Calculated properties

Calculations on TlTcHBr$_{6}$ (space group P1, triclinic) with r2SCAN+rVV10 yield a zz component of the Tl electric-field-gradient tensor in its principal axis system of -7.73 ×10²¹ V/m², a Tl quadrupolar asymmetry parameter η$_{Q}$ of 0.44, a zz component of the Tc electric-field-gradient tensor in its principal axis system of 7.38 ×10²¹ V/m², a Tc quadrupolar asymmetry parameter η$_{Q}$ of 0.07, a size of the Tc NMR quadrupolar coupling C$_{Q}$ of 23.0 MHz and a highest nuclear quadrupole resonance frequency of technetium of 3.83 MHz.

With r2SCAN+rVV10, we obtain for Rb$_{2}$VSe$_{5}$ (space group C2, monoclinic) a zz component of the Rb electric-field-gradient tensor in its principal axis system of 1.70 ×10²¹ V/m², a Rb quadrupolar asymmetry parameter η$_{Q}$ of 0.62, a size of the Rb NMR quadrupolar coupling C$_{Q}$ of 5.50 MHz, a highest nuclear quadrupole resonance frequency of rubidium of 2.92 MHz, a zz component of the V electric-field-gradient tensor in its principal axis system of 5.00 ×10²¹ V/m² and a V quadrupolar asymmetry parameter η$_{Q}$ of 0.25.